DFT results

According to r2SCAN meta-GGA, HfZrNb2O8 in Amm2 has a mean atomic volume of 10.8 Å^3/atom.
At the DFT (PBE) level, tetragonal rutile vanadium dioxide shows a DOS within ~0.2 eV of E_F of 0.508 states/eV per atom, a spin polarization ratio near the Fermi energy of 99.26 % and a largest atomic spin magnetic moment of 1.047 μ_B.
At the DFT (PBEsol) level, trigonal Ga3As2Sb in P3m1, #156 shows a stiffness matrix element C44 of 33.27 GPa, a Poisson's ratio ν_H in the Hill approximation of 0.253, an estimated Vickers hardness (empirical correlation) of 5.492 GPa, a v_L (polycrystal) of 4.511 km/s, a speed of sound (shear waves, polycrystal) of 2.595 km/s and an elastic-constant Debye temperature T_D of 294.9 K.
According to DFT-LDA, a two-dimensional (2D) nanosheet of MoSSe has an average nearest-neighbour interatomic distance of 2.425 Å, a thickness excluding van der Waals radii of 3.416 Å, a lattice parameter a of 3.135 Å, a unit-cell parameter b of 5.818 Å and a mean Mo-site bond distance (CN = 6) of 2.475 Å.
According to AM05, NaTl-type CdLi in Fd-3m, #227 has a compression modulus of 41 GPa.
According to r2SCAN meta-GGA, trigonal Fe2Na2C2O7 in P-31c, #163 has a magnetic moment per atom of 0.61 Bohr magnetons per atom.
According to DFT (PBE), cubic Cu4Br3Cl in Pm-3m, #221 has a mean atomic volume of 19.2 Å^3/atom.
According to DFT (PBEsol), orthorhombic GaInN2 in Pmc21, #26 (under uniaxial strain of -0.75% in the [010] direction) has a strain energy E_s of 0.513 meV/atom and a tension-positive uniaxial stress of -1.578 GPa.
According to revTPSS, Ge5SSe2Te2 in Cm (remark: doubtful: it includes the strain energy of another functional's geometry) has a ΔH_f of -0.18 eV per atom.
According to DFT-LDA, Ge2As2Te5 in P-3m1 (+1% uniaxial strain along [11-20]) has a strain energy E_s of 0.634 meV/atom and a tension-positive uniaxial stress of 0.788 GPa.
At the DFT (PBE) level, LaAl2Ga2 in P-3m1 shows a density ρ of 4.762 g/cc, an average nearest-neighbour interatomic distance of 2.700 Å, a lattice parameter a of 4.318 Å, a lattice constant c of 7.175 Å and a mean Ga-site bond distance (CN = 4) of 2.613 Å.
At the PW91 level, tetragonal Ga2Nb3 in P4/mbm, #127 (in the Zr3Ga2 lattice) shows a DOS within ~0.2 eV of E_F of 0.491 states/eV per atom.
At the DFT (PBE) level, orthorhombic NiHfSi2 in Pmn21, #31 shows a DOS within ~0.2 eV of E_F of 0.294 states/eV per atom.
According to rigid-ion Morse (force field), orthorhombic SnSiO4 in Cmmm, #65 (remark: without LO-TO splitting) has an ω_max(Γ) of 939 cm⁻¹.
According to DFT-LDA, tetragonal AlGaNi2 in P4/mmm, #123 ((110) biaxial strain, ε = -1%) has a DOS within ~0.2 eV of E_F of 0.396 states/eV per atom, a mean Fermi speed of 7.173 10⁵ m/s, a strain energy E_s of 1.060 meV/atom and an average in-plane stress (tensile positive) of -1.270 GPa.
According to PET-OMAD-S (machine-learned potential), trigonal Zn2CdMgS4 in P3m1, #156 (under uniaxial strain of -1% in the [0001] direction) has a strain energy E_s of 0.586 meV/atom and a tension-positive uniaxial stress of -0.874 GPa.
According to r2SCAN meta-GGA, Na2Sn2O3 in R-3m has a mean atomic volume of 18.0 Å^3/atom.
According to PBE+D3(BJ), WMo3S8 in Cm (remark: doubtful) has an effective mass of electrons of 0.61 m0.
According to DFT (PBEsol), monoclinic scandium(III) telluride in C2/c, #15 (remark: without LO-TO splitting) has an ω_max(Γ) of 229 cm⁻¹.
At the PBE+D3(BJ) level, Hf2S2SeTe in P3m1 (+2.4% biaxial strain in the (0001) plane, other dimensions held) (remark: doubtful) shows a DOS within ~0.2 eV of E_F of 0.263 states/eV per atom.
At the CHGNet 0.3.0 (machine-learned potential) level, Pb2HfTiS6 in Pmm2 (remark: doubtful: it relaxed to a cell whose proportions differ from the given one's by over 8%) shows a mean atomic volume of 24.8 Å^3/atom.
According to DFT (PBEsol), cubic cadmium(II) oxide in Fm-3m, #225 has a G_H of 48.18 GPa, an E_VRH of 130.2 GPa and a stiffness matrix element C44 of 46.26 GPa.
At the r2SCAN+D3(BJ) level, monoclinic antimony sulfide in C2/m, #12 ((001) biaxial strain, ε = -1.5%) shows a static dielectric constant of 33.1. In experiments on unstrained Sb2S3 (stibnite, Pnma), the static permittivity is 180 (along c, 298 K, eps33, at 1 kHz).
According to DFT (PBEsol), CaTiO3 in P4mm has a lowest Γ-point phonon frequency excluding acoustic modes (imaginary reported as negative) of 134.7 cm⁻¹, a mean high-frequency relative permittivity of 5.542 and a n_avg (long-wavelength limit, mean over directions) of 2.354. In the lab, CaTiO3 (Pnma) shows an electronic permittivity of 6 (square of refractive index). In the lab, CaTiO3 (perovskite, Pnma) shows a refractive index of 2.34 (at 589 nm).
At the DFT (PBE) level, LiZnP in F-43m (remark: doubtful: the result may have an error that comes from the set-up or the analysis) shows an effective mass of electrons of 0.32 m0.
At the DFT-LDA level, ZnCd3Se4 in I-42m (-2.4% uniaxial strain along [110], other dimensions held) shows a strain energy E_s of 3.188 meV/atom and a tension-positive uniaxial stress of -1.910 GPa.
According to GLLB-SC, ScTlS2 in P63/mmc has an effective mass of electrons of 1.11 m0.
At the SevenNet-0+D3(BJ) (machine-learned potential) level, monoclinic GeSiN2O in Cc, #9 (Cc chemical order, 43% hetero-pairs) shows a mean atomic volume of 12.9 Å^3/atom.
At the r2SCAN meta-GGA level, rhombohedral SnPdCuAg in R3m, #160 (pressurized to 6 GPa) shows a relative volume variation of -4.304 %.
At the DFT (PBE) level, monoclinic NiZr3Si4 in Pm, #6 shows a DOS within ~0.2 eV of E_F of 0.564 states/eV per atom.
According to TASK, 4H-silicon carbide ((0001) biaxial strain, ε = -1.5%) has a calculated E_gap of 2.82 eV. Measurements on unstrained SiC (4H, P63mc) find a band gap of 3.26 eV (300 K).
At the DFT (PBE) level, 2H-gallium antimonide shows a compression modulus of 46 GPa. In the lab, GaSb (zincblende, F-43m) shows a bulk modulus of 57 GPa.